Q: What does transition-state theory on PBEsol with r2SCAN+rVV10's prefactor give for Ru/Cu(100), single adatom at a close-packed step (remark: the same calculation in r2SCAN+rVV10 missed its lab check on barriers; the adatom is metastable, as it's lower once it enters or rearranges the surface; the prefactor is assumed, and may be tenfold off)?
A: The rate per path of descending the step by exchange (25 °C) is 1.2e+06 s⁻¹, the rate per path of descending the step by exchange (100 °C) is 2.4e+07 s⁻¹, the rate per path of descending the step by exchange (250 °C) is 7.5e+08 s⁻¹ and the rate per path of descending the step by exchange (400 °C) is 5e+09 s⁻¹.